Simulation summary

Formula  Symmetry  System  Theory  Remark  Result
Mg3Cd3S5Se  Pm, monoclinic  Bi_Mg defect (site 3 of 3), 1 in 6  MACE-MPA-0 (machine-learned potential)  -  substitution energy 3.20 eV
SrCaPtAu(110) surface  F-43m, cubic  7.6 Å film  TM  doubtful  density of states within about 0.2 eV of the Fermi level 0.380 states/eV per atom
Mg3ZnO4  C2/c, monoclinic  -  LDA  -  calculated widest gap near the Fermi level 3.108 eV; calculated gap between filled and empty levels 3.108 eV
Ni4Cu4Zn  I4/mmm  Pd substituting for Cu, 1 in 12  r2SCAN  -  lattice constant a 7.510 Å; lattice constant c 3.587 Å; mean distance from the doped site to its 12 nearest neighbours 2.551 Å; change in volume per atom 1.413 %
InAu3  Fm-3m, cubic  -  rSCAN  doubtful: it includes the strain energy of another functional's geometry  formation energy -0.11 eV/atom
Tl2SeI4(101) surface  I4/mmm, tetragonal  5.9 Å film  HISS  -  electron affinity 3.57 eV
SnPtS2Se2  Cm, monoclinic  two-dimensional structure, 1 layer  optB86b-vdW  doubtful  ionization potential 5.53 eV
TaPt14Cu  P4/mmm, tetragonal  -  r2SCAN  -  lattice constant a 5.538 Å; lattice constant c 7.921 Å
La2Rh3Zn  R-3m, rhombohedral  Cu_Zn defect, 1 in 4  optB88-vdW  doubtful: it includes the strain energy of another functional's geometry  substitution energy 0.57 eV
CaPt3B  P-31m, trigonal  B_i^{0} defect, 30-atom cell, from the pure elements  PBEsol  -  formation energy 0.33 eV
Pt7Ni2  -  thin film exposing the (11-20) face, about 7 Å thick ({211} on the underlying cubic axes)  HSEsol  -  magnetic moment 0.52 μB/atom
InAu2Sb(11-20) surface  R-3m, rhombohedral  10.4 Å film  HISS  doubtful: it includes the strain energy of another functional's geometry  surface energy 0.60 J/m2
Ti4O5  I4/m, tetragonal  -  LDA  -  density of states within about 0.4 eV of the Fermi level 0.502 states/eV per atom
Nb8Pt  -  thin film exposing the (110) face, about 14 Å thick  PBEsol  -  density of states within about 0.2 eV of the Fermi level 1.056 states/eV per atom
Hf3InP  Cmcm, orthorhombic  -  r2SCAN  -  volume 20.7 Å³/atom
MgPt4Pd4  I4/mmm  -  EAM (force field)  -  volume 15.2 Å³/atom
Ag4ZnCdAl2Te8  C2, monoclinic  -  LDA  -  calculated band gap 0.00 eV
Rh4NiSi2(10-11) surface  R-3m, rhombohedral  10.3 Å film  r2SCAN  doubtful: the reference from which the result counts may be unsound  surface energy 2.16 J/m2
Pd4NiAl5  P4/mmm, tetragonal  In_Al defect (site 1 of 3), 1 in 20  r²SCAN+rVV10  doubtful: it includes the strain energy of another functional's geometry  substitution energy 0.95 eV
Mg2GaPN4  Pmn21, orthorhombic  Cu_Mg defect, 25% Cu  WC  -  net spin moment of the cell 0.984 μB; largest spin moment on one atom 0.419 μB
Hf6In2N  P-3m1  (0001) surface, 5.1 Å film  PBEsol  -  surface energy 1.84 J/m2
Ti2V2GeSi  P4mm, tetragonal  -  PBEsol  -  density of states within about 0.4 eV of the Fermi level 0.581 states/eV per atom
V6IrAl  Pm-3  Ag substituting for Ir, 1 in 4  r2SCAN  -  lattice constant a 4.775 Å; mean distance from the doped site to its 12 nearest neighbours 2.716 Å; change in volume per atom 0.921 %
Mn2Fe2Ni2Pd  Imm2, orthorhombic  -  MACE-MPA-0 (machine-learned potential)  -  bulk modulus 125 GPa
Au4Zn  R-3m  -  TM  -  density of states within about 0.2 eV of the Fermi level 0.295 states/eV per atom
V2Mn3Al(101) surface  P4/mmm, tetragonal  8.2 Å film  PBEsol  doubtful  magnetic moment 0.53 μB/atom
WCoPt  Imm2, orthorhombic  -  PET-OMat-S (machine-learned potential)  -  volume 14.0 Å³/atom
Au4Ag5InSn2  P3m1  neutral Ag-on-In antisite, 48-atom cell, from the pure elements  r²SCAN+rVV10  doubtful  formation energy -0.19 eV
Ba2CuGeSi2  Fmmm, orthorhombic  Ge_Si^{0} defect, 24-atom cell  PBEsol  -  density of states within about 0.4 eV of the Fermi level 0.390 states/eV per atom
MgHgTe2(100) surface  Pmn21, orthorhombic  9.2 Å film  HISS+SOC  -  electron affinity 3.64 eV
MgSnSi2O7  C2, monoclinic  Ga_Si defect, 1 in 6  PBEsol  -  net spin moment of the cell 1 μB; largest spin moment on one atom 0.126 μB
TlOCl  Pmmn, orthorhombic  two-dimensional structure, 1 layer  r²SCAN+D3(BJ)  -  ionization potential 7.83 eV